First-principles data

Compound  Method  Remark  Energy of formation from Mo(s), HF(g), PH$_3$(g) and H$_2$(g) [eV]
Mo(PF$_3$)$_4$ adsorbate on the silicon-terminated (112) face of tetragonal-phase MoSi$_2$  rev-vdW-DF2  this method missed its lab check; the surface itself rearranges  -8.62